DFT results

We ran HSE on AgScSe₂ (R3̄m, #166) and found that its calculated bandgap energy is 1.9 eV.

We ran r²SCAN on AgYZn₄ (P6/mmm, #191) and found that its ρ_calc is 7.214 g/cm^3, its mean nearest-neighbour distance is 2.652 Å, its lattice parameter a is 4.305 Å, its c is 6.573 Å and its average Ag-site bond length (14 nearest neighbors) is 2.915 Å.

We ran HSE06+D3(BJ) on TiZr₂S₆ (C2/m, #12) and found that its incompressibility is 47 GPa.

We ran WC on CdHgSeTe (Pm) (remark: without LO-TO splitting) and found that its top zone-centre optical mode is 183 cm-1.

When half-Heusler TiIrAs (F4̄3m, #216) is calculated with PET-OMAD-S+D3(BJ) (machine-learned potential), the formation energy per atom is -0.8 eV/atom.

We ran r2SCAN+D3(BJ) on SbOF (Pna21) (remark: without LO-TO splitting) and found that its top zone-centre optical mode is 716 cm-1.

We ran MACE-MPA-0 (machine-learned potential) on FeMn₂Pt₂Ni₄ (Immm, #71) (remark: not the ground state) and found that its average volume per atom is 13 A^3/atom.

When Ir₂Ag₅ (C2/m, #12) is calculated with PET-OMat-S (machine-learned potential) (remark: without LO-TO splitting), the top zone-centre optical mode is 191 cm-1.